Calculated properties

| compound | space group | system | theory | calculated band gap [eV] |
|---|---|---|---|---|
| Rh<sub>3</sub>PtNi<sub>2</sub>Al<sub>6</sub> | P4mm | -0.75% isotropic strain within the (001) plane | AM05 | 0.0 |
| ordered InP<sub>0.5</sub>Sb<sub>0.5</sub> | P-4m2 | - | B3LYP | 0.7 |